First-principles data

gaseous RhOCl⁺, doublet, cation of: chlorooxorhodium by ωB97M-V//ωB97X-D3(BJ) (remark: a ground state's spin is unsure) → E_elec(S = 3/2) − E_elec(S = 1/2) 0.12 eV
bare amorphous InGaZnO4, surface Ga atom (bonded to 3 O, and to N of the adsorbate; 1.8 Å below the adsorbate-free surface's top heavy atom) beside intact adsorbed SiMe3(NHSiMe3), coverage 0.86 per nm² by r2SCAN ΔSCF on r2SCAN+rVV10 geometries (remark: its lab check passed, but had no case like this; one small patch, and a learned potential made the glass; a bond of the surface opens) → E_B(Ga 2p3/2) − E_B(substrate Ga 2p3/2) 0.08 eV, ΔBE_initial(Ga 2p3/2) vs. substrate peak 0.01 eV, Ga 2p3/2 XPS shift due to final-state effects, measured from the substrate's own peak 0.07 eV